{"formula": "near-interface interstitial H atom in the Al2SiO5-on-GaN(0001) stack", "case": "interface 1: Ga-face GaN(0001)/Al2SiO5, 1.8 Å into GaN, coordination: 1 N (q = +1), 1 Ga (q = -1)", "xc": "TASK", "remark": "one site in one model; its depth differs with its charge; the same calculation in HSE06 missed its lab check", "transition level above valence band of GaN (+1/-1) [eV]": 2.13}
{"formula": "N vacancy near the interface of a Si3N4 layer on the polar faces of GaN", "case": "2.2 Å from the N-face GaN (000-1) interface (interface 2) into the amorphous Si3N4, bonded to 3 Si", "xc": "HSE06", "remark": "one site in one model; a metastable level; its rebonding leaves an atom further out short of a bond; not converged with the cell's size; this method missed its lab check", "transition level above valence band of GaN (+2/+1) [eV]": 1.12, "transition level below conduction band of GaN (+2/+1) [eV]": 2.09, "transition level above valence band of amorphous Si3N4 (+2/+1) [eV]": 0.77, "transition level below conduction band of amorphous Si3N4 (+2/+1) [eV]": 3.67}